Calculated properties

ZnCu2GeTe3S [Cm, monoclinic] | HSE06 with spin-orbit coupling | HSE06-calculated overall uniaxial share of spin polarisation at the valence band edge 50 % | conduction-band-edge spin splitting calculated with HSE06 22 meV | CBM k-linear spin-splitting strength (HSE06+SOC) 0.61 eV Å | relative weight of the Rashba component in the HSE06 conduction-band-edge spin texture 81 % | HSE06 single-axis weight of the spin polarisation at the bottom of the conduction band 85 % | HSE06-calculated overall uniaxial share of spin polarisation at the conduction band edge 84 %
GaZn2CuTe4 [I-42m, tetragonal] | HSE06 with spin-orbit coupling | HSE06-calculated overall uniaxial share of spin polarisation at the valence band edge 51 % | conduction-band-edge spin splitting calculated with HSE06 0.000 meV | CBM k-linear spin-splitting strength (HSE06+SOC) 0.28 eV Å | relative weight of the Rashba component in the HSE06 conduction-band-edge spin texture 52 % | HSE06 single-axis weight of the spin polarisation at the bottom of the conduction band 100 % | HSE06-calculated overall uniaxial share of spin polarisation at the conduction band edge 50 %